DFT results

Calculations on monoclinic Sr2LaV3O9 (C2/m) with r2SCAN+U yield a V/N of 11.7 Å3/atom.

Calculations on tetragonal CuMgFeF6 (P42nm) with r2SCAN+U yield a shortest Mg–F distance of 1.94 Å, a shortest Cu–F distance of 1.95 Å and a shortest Fe–F distance of 1.98 Å.

Calculations on monoclinic BaSiO3 (C2/c) with DFT-r2SCAN yield an electron effective mass along a direction 2° from [001] of 0.51 m0 and an effective electron mass m*_e (⊥ to that direction) of 0.47 m0.

Calculations on tetragonal PdPtZn2 (P4/mmm) with DFT-r2SCAN yield a V/N of 14.0 Å3/atom.